ordered Mg0.25Cd0.75S [#31] / r²SCAN+rVV10 / mass density 4.18 g/cc / decomposition energy (negative if stable) 12 meV/atom / cohesive energy (E_coh) 3.26 eV/atom
LiCaAlN2 [Pmc21] / DFT (r2SCAN) / mass density 3.06 g/cc / decomposition energy (negative if stable) 117 meV/atom / cohesive energy (E_coh) 4.47 eV/atom
MgPd2Pt5 [#139] / DFT (r2SCAN) / mass density 16.66 g/cc / decomposition energy (negative if stable) -11 meV/atom / cohesive energy (E_coh) 5.14 eV/atom / N(E_F) 0.85 per eV per atom
KPtSi [#194] / DFT (r2SCAN) / mass density 5.70 g/cc / decomposition energy (negative if stable) 127 meV/atom / cohesive energy (E_coh) 4.20 eV/atom / N(E_F) 0.48 per eV per atom
CaCo7Si3 [#139] / DFT (r2SCAN) / mass density 6.39 g/cc / decomposition energy (negative if stable) 39 meV/atom / cohesive energy (E_coh) 4.77 eV/atom / N(E_F) 0.48 per eV per atom
pseudowollastonite-type SrSiO3 / DFT (r2SCAN) / mass density 3.65 g/cc / decomposition energy (negative if stable) -57 meV/atom / cohesive energy (E_coh) 6.27 eV/atom; vs measured: density = 3.65 g/cm³ (monoclinic)
CuTaSe2 [#58] / r²SCAN+rVV10 / mass density 9.10 g/cc / decomposition energy (negative if stable) 84 meV/atom / cohesive energy (E_coh) 5.05 eV/atom
In2ThN2 [#8] / DFT (r2SCAN) / mass density 7.86 g/cc / cohesive energy (E_coh) 4.74 eV/atom / N(E_F) 0.014 per eV per atom
Y7HfW7SiO32 [P1] / r²SCAN+U / mass density 7.33 g/cc / decomposition energy (negative if stable) 133 meV/atom
Mn4SiB4 [#71] / DFT (r2SCAN) / mass density 5.90 g/cc / decomposition energy (negative if stable) 55 meV/atom / cohesive energy (E_coh) 5.07 eV/atom / N(E_F) 0.29 per eV per atom
Na3Dy4CuPd24O32 [R3] / DFT (r2SCAN) / mass density 8.40 g/cc / decomposition energy (negative if stable) 22 meV/atom
BaSnSb2 [I4/mcm] / r²SCAN+rVV10 / mass density 6.20 g/cc / decomposition energy (negative if stable) 7 meV/atom / cohesive energy (E_coh) 3.49 eV/atom / N(E_F) 0.15 per eV per atom